formula  space group  case  functional  remark  formation energy with Fermi level in mid gap [eV]
STO (SrTiO₃)  R3̄c  Co_Ti defect, in the growth regime where the defect forms most readily  r2SCAN with HSE06 band edges  further charges may be stable; By its imaginary polar vibration the perfect crystal would distort at 0 K, and these numbers are for the undistorted form  0.20
Tb₃WO₆(BO₃)  P6₃  Nb_W defect, in the growth regime where the defect forms most readily  r2SCAN with HSE06 band edges  further charges may be stable  0.53
silicon diselenide (SiSe₂)  P2₁/c  Mn_Si defect, 4e site, x = 0.34, y = 0.15, z = 0.72, in the growth limit that most favours the defect  r2SCAN+rVV10 with HSE06 band edges  -  0.90
rock-salt barium oxide  -  S_O defect, in the growth regime where the defect forms most readily  r2SCAN with HSE06 band edges  -  1.24
CsTa₃O₆(SeO₃)₂  P3̄m1  Ba_Cs defect, in the growth regime where the defect forms most readily  r2SCAN with HSE06 band edges  further charges may be stable  0.07
barium titanium oxide Ba₃Ti₂O₇  Fmm2  Hᵢ defect, in the growth regime where the defect forms most readily  r2SCAN with HSE06 band edges  -  0.23
copper niobium oxide CuNb₁₃O₃₃  C2/m  Nbᵢ defect, in the growth regime where the defect forms most readily  r2SCAN with HSE06 band edges  further charges may be stable; By its imaginary polar vibration the perfect crystal would distort at 0 K, and these numbers are for the undistorted form  1.26
MgSn(BO3)2  R-3  Sb on Sn's site, in the growth that favours it most  r2SCAN with HSE06 band edges  -  -0.01
Mg2HfO4  C2/m  Mn on Hf's site, in the growth that favours it most  r2SCAN with HSE06 band edges  further charges may be stable  1.27
Sr₂P₆O₁₇  P2₁  Gd_Sr defect, 2a site, fractional coordinates 0.19, 0, 0.38, growth limit where the defect forms most readily  r2SCAN with HSE06 band edges  -  1.05
barium lanthanum bismuth oxide Ba₂LaBiO₆  C2/m  Mn_Bi defect, in the growth regime where the defect forms most readily  r2SCAN with HSE06 band edges  further charges may be stable  1.42
calcium scandium titanium oxide CaSc₂TiO₆  R3  Mg_Sc defect, 3a site, fractional coordinates 0, 0, 0.72, growth limit where the defect forms most readily  r2SCAN with HSE06 band edges  further charges may be stable  -0.02
Ruddlesden-Popper Ba₂ZrO₄  I4/mmm  Zrᵢ defect, in the growth regime where the defect forms most readily  r2SCAN with HSE06 band edges  further charges may be stable  -0.48
barium hafnium titanium oxide Ba₂HfTiO₆  P4mm  Ti_Hf defect, in the growth regime where the defect forms most readily  r2SCAN with HSE06 band edges  -  0.12
Sr₂GaSbO₆  I4/m  W_Sb defect, in the growth regime where the defect forms most readily  r2SCAN with HSE06 band edges  further charges may be stable  -1.18
K3OI  Pm-3m  Cl on O's site, in the growth that favours it most  r2SCAN+rVV10 with HSE06 band edges  further charges may be stable  0.06
brownmillerite barium indate  -  Cl_O defect, 8c site at fractional coordinates (0.14, 0.05, 0.47), growth optimized for forming this defect  r2SCAN with HSE06 band edges  -  0.86
titanium orthosilicate (TiSiO₄)  F4̄3m  Al_Ti defect, in the growth regime where the defect forms most readily  r2SCAN with HSE06 band edges  further charges may be stable  0.56
double perovskite tricalcium tungstate  -  W_Ca defect, 2a site, fractional coordinates 0, 0, 0, growth limit where the defect forms most readily  r2SCAN with HSE06 band edges  -  -3.15
Rb₂Cd(SeO₃)₂  R3̄m  Li_Cd defect, in the growth regime where the defect forms most readily  r2SCAN with HSE06 band edges  further charges may be stable  0.07
Sr2GaTaO6  I4/m  Mg on Ga's site, in the growth that favours it most  r2SCAN with HSE06 band edges  -  -0.75
barium vanadium oxide BaV₈O₂₁  P1̄  Mo_V defect, 2i site, fractional coordinates 0.46, 0.18, 0.08, growth regime where this defect forms most readily  r2SCAN with HSE06 band edges  further charges may be stable  -0.92
β-lithium phosphate  Pmn2₁  Ca_Li defect, 2a site, fractional coordinates 0, 0.16, 0, growth limit where the defect forms most readily  r2SCAN with HSE06 band edges  -  0.67
BaW₂TeO₉  P2₁  La_Ba defect, in the growth regime where the defect forms most readily  r2SCAN with HSE06 band edges  further charges may be stable  0.35
LiBa2ReN4  P21/m  interstitial Ba, in the growth that favours it most  r2SCAN with HSE06 band edges  further charges may be stable  0.94
barium zinc fluoride (BaZnF₄)  Cmc2₁  Znᵢ defect, in the growth regime where the defect forms most readily  r2SCAN with HSE06 band edges  further charges may be stable  -0.48
cubic indium nitride  -  Mn_In defect, at the chemical potentials of the host's decomposition phases  r2SCAN with HSE06 band edges  further charges may be stable  0.03
bismuth platinate pyrochlore  -  Mn_Pt defect, at the chemical potentials of the host's decomposition phases  r2SCAN with HSE06 band edges  further charges may be stable  0.24
Ti₃O₃N₂  Cmcm  Hᵢ defect, in the growth regime where the defect forms most readily  r2SCAN with HSE06 band edges  -  0.16
barium bismuth oxide Ba₄Bi₂O  I4mm  Gd_Ba defect, 4b (0 0.5 0.16), allowed μi giving the lowest defect E_form  r2SCAN+rVV10 with HSE06 band edges  further charges may be stable  0.42
strontium tin vanadium oxide SrSnV₂O₈  C2/c  vanadium antisite on the Sn site, in the growth regime where the defect forms most readily  r2SCAN with HSE06 band edges  -  0.26
Sr₃O(CO₄)  I4/mcm  Cl_O defect, 16l site at (0.12, 0.62, 0.33), under the defect's most favorable growth conditions  r2SCAN with HSE06 band edges  -  2.17